PBEsol on HSE06 geometries predicts that the O-W pair (O_i–W_Hf) in HfZrO4 (No. 7) (polar orthorhombic phase, Hf and Zr in alternate (001) planes, charge -1, spin 1/2, about C1 symmetry, nucleus: W with 7 O at 1.85 to 2.24 Å, part of the defect and with the most spin) (remark: transition-metal guests' couplings missed their lab check; the orbital term is left out, and may be large; the isotropic part lacks core polarization) has an axial part b of the tungsten-183 hyperfine interaction (A∥ = a_iso + 2b) of -32.6 MHz.

DD-PBE0 on HSE06 geometries predicts that the W-Ba pair (W_Hf–Ba_Hf) in monoclinic HfO2 (No. 14) (charge +1, spin 1/2, about C1 symmetry, nucleus: W with 7 O at 1.79 to 2.25 Å, part of the defect, 4.68 Å from the atom with the most spin) (remark: transition-metal guests' couplings missed their lab check; a lower, rearranged state exists; the isotropic part lacks core polarization) has an axial part b of the tungsten-183 hyperfine interaction (A∥ = a_iso + 2b) of 0.04 MHz.